Computed values

amorphous SiO2 with a surface OH density of 4.1 nm⁻², band of the symmetric Si-O stretch of O bonded to C and Si (mixed with the skeletal bend at Si bonded to C and three O; Si-C stretch of CH2 bonded to C and Si; one mode per cell) at the reacting site after the step O-H* + Si(nPr)(OMe)3 → O-Si(nPr)(OMe)2* + MeOH, 1.5 nm² supercell / rev-vdW-DF2 (remark: one small patch, and a learned potential made the glass; the product may have lower forms) / average bond length for the stretching mode: 1.655 Å